First-principles data

compound, space group, case, functional, remark, pair binding energy (positive when binding is favorable) [eV]
molybdenum, Im-3m, "Ti-S complex formed by replacing two Mo atoms with one Ti and one S, cell with 108 lattice sites, actual separation 2.75 Å, nominal site separation 3.15 Å, 4 mutual host neighbours", r2SCAN, this method missed its lab check on indium's pairs in Cu and Ag, 0.092